Computed values

Compound & Space group & System & Theory & Remark & Result & measured \\
\hline
PtCoO2 delafossite & - & point defect Pt_Co[0], 28 atoms per supercell & PBE & doubtful: the average over energy may be far from the value at the Fermi level itself, and can even change the other way & D(E) averaged from about 0.4 eV below to about 0.4 eV above EF 0.333 states/eV per atom & - \\
W3GeSi5 & Fmm2 & - & SevenNet-l3i5 (machine-learned potential) & - & lowest ω_opt(Γ) (< 0 if imaginary) 67.45 cm-1 & - \\
CoPt2NiSi4 & Pm & neutral Co-on-Pt antisite (next to 2 Co, 2 Pt and 6 Si), 32-atom cell & LDA & - & D(E) averaged from about 0.4 eV below to about 0.4 eV above EF 0.287 states/eV per atom & - \\
rock-salt ZrN & Fm-3m & - & LDA & doubtful: it includes the strain energy of another functional's geometry & formation energy -2.40 eV/atom & formation enthalpy = -87 kcal/mol (298 K) \\